First-principles data

Within r2SCAN+rVV10, the reaction TiCl3* → TiCl2* + Cl* (further dissociation; following TiCl4 → TiCl3* + Cl*; the grafted Ti is bonded to one N of the surface) on bare TiN(100) (1.16 nm² cell) is found to have a Ti-Cl distance at the transition state (a bond that the reaction breaks) of 3.60 Å and a lower bound on the transition state's imaginary frequency of 80 cm-1.